Simulation summary

Q: What does HSE06 on r²SCAN geometries give for an O atom (neighbours Ga at 1.86 Å (which has 4 O), In at 2.12 Å (5 O), In at 2.13 Å (3 O); 2.79 Å from the defect) at an O vacancy holding one H (charge 0; as H on metal; the missing O was bonded to 2 In, 1 Ga and 1 Zn; nearest metals Ga at 1.8 Å, Zn at 1.8 Å, In at 2.3 Å, In at 3.5 Å and In at 3.6 Å) in amorphous InGaZnO4 (cooled at 270 K/ps) (remark: a learned potential made the glass; this form is never the stable one in HSE06)?
A: The s-like net spin within the atom's PAW radius is 0.005 electrons and the l = 1 projected spin population in the atom's PAW augmentation sphere is 0.049 electrons.